At the DFT-LDA level, α-GeTe in R3m (at 6 GPa) shows a lowest optical phonon at the zone centre (negative if imaginary) of 66.29 cm⁻¹. At the DFT (PBEsol) level, NbZrCN in P4/mmm, no. 123 (biaxial ε<sub>∥</sub> = +2.4%, (001) plane) shows a lowest optical phonon at the zone centre (negative if imaginary) of 190.5 cm⁻¹. According to r2SCAN meta-GGA, TaPbAsO<sub>6</sub> in P312, no. 149 has a lowest optical phonon at the zone centre (negative if imaginary) of 56.50 cm⁻¹. At the PBE+D3(BJ) level, ordered W<sub>0.75</sub>Mo<sub>0.25</sub>S<sub>2</sub> in P-6m2, no. 187 (biaxial ε<sub>∥</sub> = -0.75%, (0001) plane) shows a lowest optical phonon at the zone centre (negative if imaginary) of 20.82 cm⁻¹ and a mean electronic relative permittivity of 11.86. At the GFN1-xTB (tight binding) level, Si<sub>5</sub>CGe<sub>4</sub> in Imm2, no. 44 (biaxial ε<sub>∥</sub> = +1.5%, (001) plane) shows a lowest optical phonon at the zone centre (negative if imaginary) of -73.39 cm⁻¹. At the GFN1-xTB (tight binding) level, ordered In<sub>0.5</sub>Ga<sub>0.5</sub>N in P-4m2, no. 115 ([001] axis strained uniaxially by +4.5%) shows a lowest optical phonon at the zone centre (negative if imaginary) of 103.7 cm⁻¹. According to MACE-MPA-0 (machine-learned potential), the Ni-Cu-Al compound Ni<sub>5</sub>CuAl<sub>6</sub> in Cmmm, no. 65 has a lowest optical phonon at the zone centre (negative if imaginary) of 83.54 cm⁻¹. At the SevenNet-l3i5 (machine-learned potential) level, the iron cobalt palladium boride FeCoPd<sub>2</sub>B<sub>4</sub> in Pm, no. 6 (remark: doubtful: it relaxed to a cell whose proportions differ from the given one's by over 8%) shows a lowest optical phonon at the zone centre (negative if imaginary) of 107.6 cm⁻¹. According to DFT-LDA, rock-salt SrSe in Fm-3m (+3% biaxial strain in the (001) plane) has a lowest optical phonon at the zone centre (negative if imaginary) of 113.4 cm⁻¹, a mean electronic relative permittivity of 5.425, a long-wavelength refractive index (mean over directions) of 2.329 and a birefringence (extraordinary less ordinary index) of 0.018. In experiments on unstrained SrSe (Fm-3m), the refractive index is 2.22 (at 589 nm). In experiments on unstrained SrSe (rock-salt, Fm-3m), the electronic permittivity is 4.8. According to DFT (PBEsol), Cd5S3Se2 in R3m has a lowest optical phonon at the zone centre (negative if imaginary) of 24.96 cm⁻¹. At the PET-OMAD-S (machine-learned potential) level, GaIn<sub>3</sub>NAs<sub>3</sub> in Pmm2, no. 25 shows a lowest optical phonon at the zone centre (negative if imaginary) of 40.69 cm⁻¹. According to PET-OMat-S (machine-learned potential), ordered Sn<sub>0.6</sub>Ge<sub>0.2</sub>Si<sub>0.2</sub> in R3m, no. 160 has a lowest optical phonon at the zone centre (negative if imaginary) of 29.44 cm⁻¹. According to DFT (PBE), ordered Cs<sub>0.5</sub>Na<sub>0.5</sub>F in R-3m, no. 166 (biaxial ε<sub>∥</sub> = +1.5%, (0001) plane) has a lowest optical phonon at the zone centre (negative if imaginary) of 62.05 cm⁻¹, a mean electronic relative permittivity of 2.216, a long-wavelength refractive index (mean over directions) of 1.489 and a birefringence (extraordinary less ordinary index) of -0.024. At the DFT-LDA level, indium(III) nitride (InN) in F-43m, no. 216 (biaxial ε<sub>∥</sub> = -4.5%, (001) plane) shows a lowest optical phonon at the zone centre (negative if imaginary) of 472.4 cm⁻¹. According to GFN1-xTB (tight binding), ordered Ge<sub>0.125</sub>Si<sub>0.875</sub> in P-4m2, no. 115 has a lowest optical phonon at the zone centre (negative if imaginary) of 88.68 cm⁻¹. At the r2SCAN meta-GGA level, Th2SbN2 in I4/mmm (-2% biaxial strain in the (001) plane) shows a lowest optical phonon at the zone centre (negative if imaginary) of 68.07 cm⁻¹.